Computed values

| Formula | Symmetry | Functional | Result |
|---|---|---|---|
| Ga3RuSc3Ge2 | #189 | r²SCAN | number of electrons in occupied 4p states per Ga atom 2.3; E_F-referenced center of mass of the occupied Ga 4p partial DOS -3.72 eV; number of electrons in occupied 4s states per Ge atom 1.3; E_F-referenced center of mass of the occupied Ge 4s partial DOS -9.17 eV; number of electrons in occupied 4p states per Ge atom 3.2; E_F-referenced center of mass of the occupied Ge 4p partial DOS -3.24 eV |
| NaSrCeBr6 | P-31c | r2SCAN+U | number of electrons in occupied 5d states per Ce atom 1.6; number of electrons in occupied 4f states per Ce atom 1.2; cerium 4f band centre (filled states only, valence band top at zero) -0.12 eV; number of electrons in occupied 4p states per Br atom 5.6; bromine 4p band centre (filled states only, valence band top at zero) -2.23 eV |